Simulation summary

1. KTl3Mn2Sn2Te8 (P222), temperature: 300: Boltzmann equation in r2SCAN+rVV10 (remark: without scattering by spins) mean phonon thermal conductivity κ<sub>ph</sub> at room temperature calculated using r2SCAN with van der Waals corrections 0.35 W/(m K), minimum over directions of the lattice thermal conductivity κ<sub>l</sub> at room temperature from r2SCAN Boltzmann transport 0.22 W/(m K), κ<sub>L</sub>,max/κ<sub>L</sub>,min at room temperature (r2SCAN, BTE) 2.60
2. LiCu<sub>3</sub>(111) slab (Pm-3m, no. 221): r2SCAN work function 3.99 eV
3. Mg<sub>2</sub>InSbTe<sub>2</sub> (P6<sub>3</sub>mc, no. 186): G₀W₀@r2SCAN hole complexity factor (G0W0) 3.6, single-shot GW effective mass of holes in the lightest direction 0.15 m_e, assured hole complexity factor (G0W0) 3.6, assured m*<sub>DOS</sub>,h (G₀W₀) 0.53 m_e
4. TiTeSe(0001) slab (P3m1, no. 156): r2SCAN+rVV10 specific surface energy 0.18 J m⁻²
5. YZr<sub>2</sub>B<sub>6</sub> (P6/mmm, no. 191): r2SCAN density ρ 5.72 g/cm^3, energy above the convex hull of competing phases -5 meV/atom, energy of cohesion 6.78 eV per atom, electronic DOS g(E<sub>F</sub>) 0.16 per eV per atom
6. Cs<sub>2</sub>MgHg<sub>2</sub>Te<sub>4</sub> (I222, no. 23): r2SCAN+rVV10 average volume per atom 37.6 Å^3/atom
7. AlHf<sub>6</sub>O<sub>9</sub>N<sub>3</sub> (R3, no. 146), temperature: 300: HSE06 phonon thermal conductivity along c at room temperature from Boltzmann transport calculations with the HSE06 hybrid functional 4.67 W/(m K)
8. In<sub>7</sub>Sb<sub>3</sub>Te<sub>6</sub> (F222, no. 22): HSE06 ΔE<sub>f</sub> -0.34 eV per atom